Computed values

Crystal; Symmetry; Theory; ΔE(VB1–VB2) [eV]
P4S3 (phosphorus sesquisulfide); Pnma, #62; r2SCAN+rVV10; 0.00